{"formula": "As dangling bond (backed by one Al, one Ga and one In) with S in place of the As near the interface of Al2O3 on As-terminated In0.5Ga0.5As(001)", "case": "depth 1.1 Å in the In0.5Ga0.5As, upper As-terminated (001) face against Al2O3, interface 1", "xc": "HSE06", "remark": "one site in one model", "M_tot (spin) for charge state 0 [Bohr magnetons]": 0.00, "closest-neighbor bond length of the S atom, to Al, charge state 0 [angstrom]": 2.265, "q_IAO(S), charge state 0 [e]": -0.36}
{"formula": "monoclinic hafnium dioxide", "case": "Zr–F defect pair (ZrHf–FO), charge 0, spin 1/2, on the O site with 3 Hf at a mean 2.08 Å, about C1 symmetry, nucleus: Hf with 7 O at 2.05 to 2.28 Å, 3.57 Å from the atom with the most spin", "xc": "HSE06", "remark": "hardly checked against measurements for such a metal; the isotropic part lacks core polarization", "smallest-magnitude principal value of the ¹⁷⁷Hf hyperfine tensor [MHz]": 8.06, "principal component of A(¹⁷⁷Hf) with the second-largest magnitude [MHz]": 8.68, "principal component of A(¹⁷⁷Hf) with the largest absolute value [MHz]": 9.34}